* ordered AlSb0.75As0.25 (space group P-43m, #215), Pd_i, ordered phase of the alloy: r2SCAN+rVV10 Bader charge of the Pd atom (defect charge +1) -0.43 e, Bader charge of the Pd atom (defect charge 0) -0.95 e
* HfZrO4 (space group Cmmm), Pd on Zr's site: r²SCAN Bader charge of the Pd atom (defect charge 0) 1.57 e, Bader charge of the Pd atom (defect charge -1) 1.36 e, Bader charge of the Pd atom (defect charge -2) 1.13 e, Bader charge of the Pd atom (defect charge -3) 0.69 e, Bader charge of the Pd atom (defect charge -4) 0.11 e
* ordered Ga0.75Al0.25P (space group P-43m, #215), Pd_Al, ordered phase of the alloy: r²SCAN Bader charge of the Pd atom (defect charge +2) 0.02 e, Bader charge of the Pd atom (defect charge -2) -0.13 e, Bader charge of the Pd atom (defect charge -3) -0.26 e